At the RPBE level, the (111) surface of Cr3Pd13 (Amm2) shows an adsorption energy of H by RPBE of -0.40 eV.
At the r2SCAN+U level, CaCu3V4O12 (R-3) shows a largest atomic moment of 0.77 μB, a magnetisation of 0.06 T and a size of the spin polarisation at Fermi level of 100 %.
At the a calculation of effective masses (r2SCAN on HSE06+D3's structure, without spin-orbit coupling) level, CaBi2S4 (R-3m) shows an electron mass in the lightest direction of 0.23 mₑ, a density-of-states mass of the electrons of 0.83 mₑ, an electrons' distance to the next band at their edge of 0.33 eV, an electrons' least distance to the next band, among the states near their edge of 0.22 eV, a distance from the electrons' edge to the other spin's of 0.00 eV and a mean hole mass of 0.64 mₑ.
According to r2SCAN+rVV10, Ag13Ga5 (Pm) has a volume of 16.5 Å³ per atom.
At the hybrid DFT (HSE06) level, PrBi7Sn6O24 (P1) (remark: without spin-orbit coupling) shows a complexity factor of the electrons in HSE06 of 1.1, an electron mass in HSE06, in the lightest direction of 0.54 mₑ, an electron mass in HSE06, in the heaviest direction of 4.07 mₑ, a least vertical distance from the electrons' band to the next, near its edge, in HSE06 of 0.38 eV, an assured complexity factor of the electrons in HSE06 of 1.1 and an assured density-of-states mass of the electrons in HSE06 of 0.85 mₑ.
According to r2SCAN+rVV10, the (100) surface of Ag3SbTe2S2 (C2) has a semilocal electron affinity of 4.73 eV and a semilocal ionisation energy of 5.27 eV.
At the r2SCAN+U level, Sc3MoO6 (R-3) shows an energy of a vacancy of O in a face of 5.07 eV.
At the DFT (r2SCAN) level, Mg8Au6Zn (R-3) shows a density of 8.15 g/cm³, an energy above competing phases of 26 meV/atom, a cohesive energy of 2.89 eV/atom and a states at Fermi level of 0.36 per eV per atom.
According to DD-RSH-CAM with spin-orbit coupling, As16S17 (P1) has a calculated excess of the least direct gap over the band gap by DD-RSH-CAM of 0.00 eV.
According to DFT (r2SCAN), olivine-type Mn2SiS4 has a formation energy of -0.97 eV per atom.
According to DFT (r2SCAN), the neutral O vacancy in Ba3SiO5 (I4/mcm) has a change of the net moment by a vacancy of 0.00 μB.
According to r2SCAN with spin-orbit coupling, chalcopyrite CuAlSe2 has an overall share of the valence edge's spins on one axis in r2SCAN of 50 %, a spin splitting at the conduction edge in r2SCAN of 0.000 meV, a linear coefficient of the conduction edge's spin splitting in r2SCAN of 0.02 eV Å, a share of Rashba's pattern in the conduction edge's spins in r2SCAN of 0.00 % and a valley splitting of the valence edge in r2SCAN of 0.000 meV.
At the DFT (r2SCAN) level, the (001) surface of Rb2MgWO2(PO4)2 (P1) (on: cation) (remark: with the H2O split) shows an adsorption energy of H2O on a metal or metalloid ion of -1.61 eV and an adsorption energy of H2O on a metal or metalloid ion less that of NH3 of -0.28 eV.
According to r2SCAN+rVV10, the (0001) surface of In2CrTe4 (P-3m1) has a surface energy of 0.13 J/m².
According to DFT (r2SCAN), Sm5Ga2Bi (I4/mcm) has an elongation of the equilibrium shape of 1, a flatness of the equilibrium shape of 1.258, a share of the equilibrium shape on its main form of face of 18 %, a mean surface energy of the equilibrium shape of 0.95 J/m², a formation energy of a 5 nm particle of -0.487 eV per atom and a sphericity of the equilibrium shape of 0.96.
At the hybrid DFT (HSE06) level, Cu2CdSiTe2Se2 (Fmm2) shows a calculated band gap of 1.18 eV.
At the hybrid DFT (HSE06) level, Hf3ZrO8 (P-1) shows a calculated least direct gap of 5.58 eV.
At the r2SCAN+rVV10 level, Al2BiP (I-42d) shows a static permittivity that screens a point charge of 12.7.
According to DFT (r2SCAN), Sc2Zr3N4 (Immm) has a volume of 13.1 Å³ per atom.
At the HSE06 (on a learned potential's structures, which DFT didn't relax again where its forces were small, with any size correction from that potential's own relaxations, and in HSE06's lattice) level, Sr2NiTeO6 (P-1) (remark: here with no correction for the supercell's size) shows a migration barrier for O by vacancies along the easiest path, by HSE06 of 1.68 eV.
According to DFT (r2SCAN), Ga3SiCN3 (Pm) has an electrons' distance to the next band at their edge of 1.77 eV, a holes' least distance to the next band, among the states near their edge of 0.08 eV, a hole mass in the lightest direction of 0.39 mₑ, a hole mass in the heaviest direction of 2.24 mₑ, a distance from the holes' edge to the other spin's of 0.00 eV and a holes' distance to the next band at their edge of 0.16 eV.
At the DFT (r2SCAN) level, Y15RuAu16 (Fm-3m) shows a shear modulus of 29 GPa and a Young's modulus of 77 GPa.
At the hybrid DFT (HSE06) level, Ca2InAsN4 (P21) shows a calculated band gap of 2.73 eV.
At the DFT (r2SCAN) level, Hf2Zr6N (P-3m1) shows a density of 8.03 g/cm³, an energy above competing phases of 32 meV/atom, a cohesive energy of 6.19 eV/atom and a states at Fermi level of 0.62 per eV per atom.